Formula, Symmetry, Case, Theory, Work function [eV]
tetragonal Nb2FeB2, P4/mbm, "(100) face, terminated by a half layer of Fe, with B beneath", r²SCAN, 4.33
Ca6MgAl, I4/mmm, "(101) surface, ending in Ca over Al", r²SCAN, 2.83